First-principles data

A Zn atom (bonded to 4 O; 3.71 Å from the defect) at an O vacancy (charge 0; the missing O was bonded to 3 In and 1 Zn; nearest metals In at 1.4 Å, In at 2.0 Å, In at 2.7 Å, Zn at 2.7 Å and Ga at 3.1 Å) in InGaZnO4 (amorphous, quench rate = 3 K/ps) was studied in r²SCAN (remark: not checked against measurements; a learned potential made the glass; it may ionize in a larger cell; with the core hole its sign may differ), where its initial-state Zn 1s core-level shift (CLS) from the mean Zn binding energy in the defect-free film equals 0.26 eV and its Zn 1s binding energy shift in the initial-state approximation, relative to the same atom without the defect equals 0.08 eV.